{"formula": "V3W3Cr2", "case": "(010) thin film, ~8 Å thick ({110} of the parent tetragonal lattice)", "xc": "DFT (PBEsol)", "computed bandgap [eV]": 0.00}
{"formula": "MgAg2SiS4", "sg": "I-42m", "case": "(100) surface, 11.0 Å thick film", "xc": "DFT-LDA", "computed bandgap [eV]": 1.64}
{"formula": "LaPtSbO6", "sg": "P312", "case": "(11-20) surface, 5.3 Å thick film", "xc": "hybrid DFT (HSE06)", "computed bandgap [eV]": 2.54}
{"formula": "AgCu3", "case": "(110) thin film, ≈8-Å-thick layer, film plane {100} in the underlying cubic frame", "xc": "SOGGA", "computed bandgap [eV]": 0.00}
{"formula": "BaCuSF", "case": "(100) thin film, approximately 8 Å thick, with Br on the outermost F sites", "xc": "N12-SX", "computed bandgap [eV]": 2.60}
{"formula": "Ti2Si", "sg": "I4/mcm", "case": "(100) surface, 15.2 Å thick film", "xc": "DFT (r2SCAN)", "computed bandgap [eV]": 0.00}
{"formula": "Ti4MnIr", "case": "(110) thin film, approximately 8 Å thick, with Pt on the outermost Ir sites", "xc": "DFT (r2SCAN)", "computed bandgap [eV]": 0.00}
{"formula": "CoPtNi2", "sg": "I-4m2", "case": "(100) surface, 3.6 Å thick film", "xc": "DFT (PBEsol)", "computed bandgap [eV]": 0.00}